| Formula | Symmetry | System | Theory | Remark | Result |
|---|---|---|---|---|---|
| K2TlNp2O7 | Cc | - | r2SCAN | - | cohesive energy 5.33 eV per atom; density ρ 7.08 g/cm3 |
| monolayer Bi2Te2Se stacked on monolayer In2Se3-oct | - | - | r²SCAN+rVV10 with HSE06 band edges | - | CBM of Bi2Te2Se relative to In2Se3-oct 0.105 eV |
| wurtzstannite copper cadmium germanium sulfide | - | - | r2SCAN | - | m* (hole polaron) 0.94 m_0 |
| Ba5Zn4 | C2/m | - | r2SCAN | - | NN Zn–Zn separation 2.52 Å; shortest Ba–Zn bond length 3.38 Å |
| ScB2C2 | Pbam | free carriers (electrons) | r²SCAN + SOC | The undoped crystal's own electrons and holes change the coefficient by 10 μV/K or more up to 10²¹ per cm³ at 300 K, up to 10²¹ at 600 K and up to 10²¹ at 900 K, and the second set's often at heavier doping and lower temperature too. Those values hang on the overlap, and on giving electrons and holes the same relaxation time. r2SCAN can close a real gap | thermopower at 900 K for a doping level of 1e+20 cm⁻³ -6 μV/K |
| Ba2NiIrIn4 | Amm2 | Ir-193 Mossbauer data | r2SCAN | - | Ir quadrupole splitting 3.18 mm/s; Vzz(Ir) 20.6 ×10²¹ V/m²; asymmetry parameter η of the Ir EFG tensor 0.03 |
| NiPd3Pt4 | C2/m | - | r2SCAN | - | Vzz(Ni) 3.60 ×10²¹ V/m²; asymmetry parameter η of the Ni EFG tensor 0.26; magnitude of the Ni quadrupole coupling constant 14.1 MHz; highest NQR transition frequency for Ni 7.13 MHz |
| iridium trifluoride | Fd-3m | - | r2SCAN | - | Vzz(Ir) 3.28 ×10²¹ V/m²; asymmetry parameter η of the Ir EFG tensor 0.00; magnitude of the Ir quadrupole coupling constant 64.8 MHz; highest NQR transition frequency for Ir 32.4 MHz |
| TlScS2 | P63/mmc | holes | r²SCAN + SOC | The undoped crystal's own electrons and holes change the coefficient by 10 μV/K or more up to 10¹⁸ per cm³ at 900 K, and the second set's often at heavier doping and lower temperature too. Those values hang on the gap, and on giving electrons and holes the same relaxation time. r2SCAN usually makes a gap too narrow. HSE06 gives these bands a gap of 1.27 eV | highest power factor normalised by the relaxation time at 900 K 16 ×10¹⁰ W/(m K² s) |
| Ag6AuF12 | P-1 | - | r2SCAN | - | Vzz(Au) -34.6 ×10²¹ V/m²; asymmetry parameter η of the Au EFG tensor 0.08; magnitude of the Au quadrupole coupling constant 457 MHz; highest NQR transition frequency for Au 229 MHz |
| zinc iodate | P21 | - | r2SCAN | - | √⟨u²⟩ per Cartesian component for Zn at 298 K 0.104 Å; √⟨u²⟩ per Cartesian component for I at 298 K 0.092 Å; √⟨u²⟩ per Cartesian component for O at 298 K 0.122 Å |
| SrVAsO6 | P-31c | - | r²SCAN + SOC | The holes are so heavy that they may hop rather than move in bands, which the calculation assumes | intrinsic electrical conductivity divided by the relaxation time at 900 K 8.1e-05 ×10¹⁸ per Ω m s |
| Zr2NbIr | P4/mmm | - | r2SCAN | - | Vzz(Ir) 27.5 ×10²¹ V/m²; asymmetry parameter η of the Ir EFG tensor 0.00; magnitude of the Ir quadrupole coupling constant 543 MHz; highest NQR transition frequency for Ir 271 MHz |
| CuInSe2 | P-4m2 | holes | HSE06 + SOC | - | thermopower at 300 K for a doping level of 1e+18 cm⁻³ 490 μV/K; thermopower at 300 K for a doping level of 1e+19 cm⁻³ 296 μV/K; thermopower at 300 K for a doping level of 1e+20 cm⁻³ 128 μV/K; thermopower at 300 K for a doping level of 1e+21 cm⁻³ 54 μV/K |
| NiPd6Cu5 | Cmmm | - | r2SCAN | - | nickel 3d occupation number per atom 8.5; DOS-weighted average of E − EF over occupied Ni 3d states -2.52 eV; palladium 4d occupation number per atom 9.5; DOS-weighted average of E − EF over occupied Pd 4d states -2.61 eV; copper 3d occupation number per atom 9.8; DOS-weighted average of E − EF over occupied Cu 3d states -2.04 eV |
| Ag2Al2TeSe3 | C2 | - | r²SCAN+rVV10 | - | √⟨u²⟩ per Cartesian component for Ag at 0 K 0.055 Å; √⟨u²⟩ per Cartesian component for Al at 0 K 0.054 Å; √⟨u²⟩ per Cartesian component for Te at 0 K 0.042 Å; √⟨u²⟩ per Cartesian component for Se at 0 K 0.046 Å |